DFT results

HSE06 predicts that CsHg(NO$_3$)Br$_2$ (P6$_3$/mmc) has a theoretical minimum direct band gap of 4.35 eV. DD-r2SCANH with spin-orbit coupling predicts that CaZrV$_2$O$_8$ (I$\bar{4}$m2) has an offset of the lowest direct gap above the band gap computed with DD-r²SCANH of 0.00 eV. r2SCAN gives Bi$_3$RuNb$_{12}$O$_{36}$ (P1) an atomic volume of 12.8 Å3/atom. r2SCAN predicts that a (021)-oriented surface of Y$_2$Ir$_3$Si$_5$ (Ibam) has an E$_{vac}$ − E$_F$ of 4.26 eV. r2SCAN+rVV10 predicts that CuHgInTe$_3$ (Cm) (remark: 45% if the elements aren't told apart) has a dominant facet family's share of the equilibrium crystal shape (ECS) area of 24 %. r2SCAN+rVV10 gives SrAu2Bi4 (P42/mnm) a density ρ of 10.85 g/cm^3, an energy relative to competing phases of 90 meV/atom, an E$_{coh}$ of 3.10 eV/atom and an electronic DOS g(E$_F$) of 0.50 per eV per atom. r2SCAN predicts that CaCuAs$_2$ (Pnma) has an E$_{form}$ of -0.69 eV/atom. r2SCAN, quasi-harmonic to first order gives praseodymium zirconate (Pr$_2$Zr$_2$O$_7$) (Fd$\bar{3}$m) a r²SCAN orientation-averaged coefficient of linear thermal expansion at 300 K of 10.9 ppm/K, a mean linear CTE (300–1000 K, r2SCAN) of 12.0 ppm/K, a r2SCAN-calculated mean Grüneisen constant at 300 K of 2.37 and an α$_V$ B$_T$ (300 K, r²SCAN) of 5.55 MPa/K. r2SCAN, against HSE06's band edges gives Cd-site Tl in CdZnS$_2$ (P$\bar{4}$m2) a donor depth below E$_c$ of 0.94 eV and a depth ΔE of the deepest defect level from the closer of E$_c$ and E$_v$ of 0.94 eV. r2SCAN predicts that Ti5CO2N2 (R-3m) (remark: the magnetic order is undecided) has a magnetic moment per atom of 0.00 μB/atom. In experiments on Ge (Fd-3m), the shear modulus is 53 GPa and the Young's modulus is 131.6 GPa (isotropic aggregate from single-crystal elastic data). r2SCAN+rVV10 predicts that diamond-cubic germanium has a G of 56 GPa and a modulus of elasticity of 133 GPa. r2SCAN predicts that V$_{36}$Rh$_{17}$IrC$_{18}$ (P$\bar{6}$m2) has an atomic volume of 11.4 Å3/atom. r2SCAN gives the Ag interstitial in orthorhombic perovskite PZO (Pbam) (remark: may include the filling of a band, with the framework broken) a binding energy of a single interstitial Ag atom of -3.84 eV. r2SCAN predicts that a (11$\bar{1}$)-oriented surface of Zn$_8$In$_7$Al$_8$SbO$_{32}$ (C2/m) has a surface energy γ of 1.18 J m⁻². DD-r2SCANH with spin-orbit coupling gives MgBeTe$_2$ (I$\bar{4}$2d) a theoretical band gap of 3.05 eV. r2SCAN gives a (113)-oriented surface of Cu$_9$Au$_2$Ge (P4/mmm) a r²SCAN ΔE$_{ads}$(F) of -0.426 eV.